DFT results

Crystal	Symmetry	Method	Volume [Å³ per atom]
NbRuCu	I4mm	r2SCAN+D3(BJ)-ATM	14.4
Ba$_2$CuAg$_3$O$_4$	C2/m	DFT-PBEsol	17.7
LiPoO2Br	P21/m	DFT-PBEsol	18.5
Ba$_2$ScTiO$_6$	Fm-3m	DFT-PBEsol	13.4
CuAg$_3$Cd$_2$Sn$_2$Se$_8$	C2	DFT-PBEsol	26.4
Ti$_2$Ru$_4$Ni$_2$AlSi$_3$	I4mm	DFT-r2SCAN	12.8
Y$_2$GaTe	Cmcm	PET-OMat-S (machine-learned potential)	26.6
Pb3CdTeSe3	P4mm	DFT-PBEsol	28.4